Simulation summary

[LDA] CIY (C2/m, monoclinic), two-dimensional (2D) nanosheet, 1 ML: cleavage energy Ecl = 0.1 J m-2
[PET-MAD-S 1.6+D3(BJ) (machine-learned potential)] MgZnBr4 (P2/m), sheet, 2 layers: cleavage energy Ecl = 0.2 J m-2
[rev-vdW-DF2] carbon (C) (R-3m, rhombohedral), two-dimensional (2D) nanosheet, 5-layer stack: cleavage energy Ecl = 0.4 J m-2
[PBE+D3(BJ)] In2SSe (P-3m1, trigonal), two-dimensional (2D) nanosheet, 1 ML: cleavage energy Ecl = 0.3 J m-2
[rev-vdW-DF2] BN (P-6m2), sheet, 2 layers: cleavage energy Ecl = 0.4 J m-2
[PBE+D3(BJ)] Hf2TiSe6 (R-3), sheet, 2 layers: cleavage energy Ecl = 0.5 J m-2
[r²SCAN] Ge2SSe (Pmc2_1, orthorhombic), two-dimensional (2D) nanosheet, 1 ML (remark: doubtful: it includes the strain energy of another functional's geometry): cleavage energy Ecl = 0.2 J m-2
[PBE+D3(BJ)] S2Se2SnTa (P2/m, monoclinic), two-dimensional (2D) nanosheet, 2-layer stack: cleavage energy Ecl = 0.4 J m-2